Formula, Symmetry, System, Theory, Remark, Isotropic ¹¹⁹Sn hyperfine coupling a [MHz], Axial ¹¹⁹Sn hyperfine coupling b (A∥ = a + 2b) [MHz]
rutile SnO2, P42/mnm, "Al on Sn's site next to N on O's site, charge -1, spin 1/2, about C2v symmetry, nucleus: Sn with 5 O at 2.07 to 2.09 Å and 1 N at 2.11 Å, 2.11 Å from the atom with the most spin, mean of 2 alike", PBEsol on HSE06 geometries, the isotropic part lacks core polarization, 486, 9.00